Simulation summary

formula & case & method & remark & I$_{IR}$ per cell (E ⊥ surface) [km/mol] \\
\hline
SiO$_{2}$(101) (α-cristobalite, 4.9 single silanols/nm²) & band of the bend of OH bonded to Hf and O (mixed with the torsion of OH bonded to Si; bend of OH bonded to Hf and Si; the lower in wavenumber of 2 such; 2 modes per cell) at the reacting site after the step O-HfCl3* + H2O2 → O-HfCl2(OOH)* + HCl (earlier: HfCl4 binds at O-H and loses Cl as HCl), 1.6 nm² surface cell & DFT (PBEsol) & not checked against measurements; the product may have lower forms; less sure, as it couples to atoms that were held & 21 \\